DFT results

With binary-encounter-Bethe (BEB) theory on Hartree-Fock orbitals with an ωB97M-V threshold, we obtain for gaseous SbEt3 (name: triethylantimony) (remark: not checked against measurements) a kiz (Maxwellian, Te = 2 eV) of 9e-16 m³/s, a kiz (Maxwellian, Te = 3 eV) of 5.8e-15 m³/s, a kiz (Maxwellian, Te = 5 eV) of 3.3e-14 m³/s and a kiz (Maxwellian, Te = 10 eV) of 1.6e-13 m³/s.
Calculations on gaseous SnCl3(OMe) (name: trichloro(methoxo)tin) with binary-encounter-Bethe (BEB) theory on Hartree-Fock orbitals with an ωB97M-V threshold (remark: not checked against measurements) yield a kiz (Maxwellian, Te = 2 eV) of 2.2e-16 m³/s, a kiz (Maxwellian, Te = 3 eV) of 2.3e-15 m³/s, a kiz (Maxwellian, Te = 5 eV) of 1.8e-14 m³/s and a kiz (Maxwellian, Te = 10 eV) of 1e-13 m³/s.
With binary-encounter-Bethe (BEB) theory on Hartree-Fock orbitals with an ωB97M-V threshold, we obtain for gaseous Si(O)H2 (name: dihydridooxosilicon) (remark: not checked against measurements) a kiz (Maxwellian, Te = 2 eV) of 8.5e-17 m³/s, a kiz (Maxwellian, Te = 3 eV) of 8.2e-16 m³/s, a kiz (Maxwellian, Te = 5 eV) of 6e-15 m³/s and a kiz (Maxwellian, Te = 10 eV) of 3.4e-14 m³/s.
With binary-encounter-Bethe (BEB) theory on Hartree-Fock orbitals with an ωB97M-V threshold, we obtain for gaseous SbH2(vinyl) (name: dihydrido(vinyl)antimony) (remark: not checked against measurements) a kiz (Maxwellian, Te = 2 eV) of 4.5e-16 m³/s, a kiz (Maxwellian, Te = 3 eV) of 3.2e-15 m³/s, a kiz (Maxwellian, Te = 5 eV) of 1.8e-14 m³/s and a kiz (Maxwellian, Te = 10 eV) of 8.4e-14 m³/s.
Calculations on gaseous Ga(OH2) (name: aquagallium) with binary-encounter-Bethe (BEB) theory on Hartree-Fock orbitals with an ωB97M-V threshold (remark: not checked against measurements) yield a kiz (Maxwellian, Te = 2 eV) of 3.3e-15 m³/s, a kiz (Maxwellian, Te = 3 eV) of 1e-14 m³/s, a kiz (Maxwellian, Te = 5 eV) of 3.1e-14 m³/s and a kiz (Maxwellian, Te = 10 eV) of 8.5e-14 m³/s.
Calculations on gaseous PMe2(OtBu) (name: (tert-butoxy)dimethylphosphine) with binary-encounter-Bethe (BEB) theory on Hartree-Fock orbitals with an ωB97M-V threshold (remark: not checked against measurements) yield a kiz (Maxwellian, Te = 2 eV) of 5.6e-16 m³/s, a kiz (Maxwellian, Te = 3 eV) of 4e-15 m³/s, a kiz (Maxwellian, Te = 5 eV) of 2.5e-14 m³/s and a kiz (Maxwellian, Te = 10 eV) of 1.4e-13 m³/s.
With binary-encounter-Bethe (BEB) theory on Hartree-Fock orbitals with an ωB97M-V threshold, we obtain for gaseous TaO(NH2)2 (name: diamidooxotantalum) (remark: not checked against measurements; Hartree-Fock's electronic state may differ from DFT's) a kiz (Maxwellian, Te = 2 eV) of 4.5e-16 m³/s, a kiz (Maxwellian, Te = 3 eV) of 2.8e-15 m³/s, a kiz (Maxwellian, Te = 5 eV) of 1.6e-14 m³/s and a kiz (Maxwellian, Te = 10 eV) of 7.6e-14 m³/s.
Calculations on gaseous BrF (name: bromine monofluoride) with binary-encounter-Bethe (BEB) theory on Hartree-Fock orbitals with an ωB97M-V threshold (remark: not checked against measurements) yield a kiz (Maxwellian, Te = 2 eV) of 8.5e-17 m³/s, a kiz (Maxwellian, Te = 3 eV) of 8e-16 m³/s, a kiz (Maxwellian, Te = 5 eV) of 5.7e-15 m³/s and a kiz (Maxwellian, Te = 10 eV) of 3.1e-14 m³/s.
Calculations on gaseous SO(OH) (name: hydroxooxosulfur) with binary-encounter-Bethe (BEB) theory on Hartree-Fock orbitals with an ωB97M-V threshold (remark: not checked against measurements) yield a kiz (Maxwellian, Te = 2 eV) of 1.1e-16 m³/s, a kiz (Maxwellian, Te = 3 eV) of 8.3e-16 m³/s, a kiz (Maxwellian, Te = 5 eV) of 5.6e-15 m³/s and a kiz (Maxwellian, Te = 10 eV) of 3.2e-14 m³/s.
Calculations on gaseous ZnMeCl (name: chloro(methyl)zinc) with binary-encounter-Bethe (BEB) theory on Hartree-Fock orbitals with an ωB97M-V threshold (remark: not checked against measurements) yield a kiz (Maxwellian, Te = 2 eV) of 1.6e-16 m³/s, a kiz (Maxwellian, Te = 3 eV) of 1.5e-15 m³/s, a kiz (Maxwellian, Te = 5 eV) of 1.1e-14 m³/s and a kiz (Maxwellian, Te = 10 eV) of 6e-14 m³/s.
Calculations on gaseous HfMe(NMe2)2 (name: bis(dimethylamido)(methyl)hafnium) with binary-encounter-Bethe (BEB) theory on Hartree-Fock orbitals with an ωB97M-V threshold (remark: not checked against measurements; Hartree-Fock's electronic state may differ from DFT's) yield a kiz (Maxwellian, Te = 2 eV) of 1.9e-15 m³/s, a kiz (Maxwellian, Te = 3 eV) of 8.9e-15 m³/s, a kiz (Maxwellian, Te = 5 eV) of 4.1e-14 m³/s and a kiz (Maxwellian, Te = 10 eV) of 1.8e-13 m³/s.